Computed values

| compound | space group | method | peak center of the strongest Raman line [cm^-1] | percent of the area under the Raman spectrum due to the strongest band | scattering efficiency of the most intense Raman band [×10⁻⁹ per cm per sr] | Raman efficiency (total) [×10⁻⁹ per cm per sr] | ⟨ε∞⟩ |
|---|---|---|---|---|---|---|---|
| calcium hexafluorotitanate | Fm-3m | r²SCAN | 654 | 54 | 43 | 79 | 2.05 |
| ScIn3S6 | R3 | r²SCAN | 224 | 19 | 550 | 2800 | 7.75 |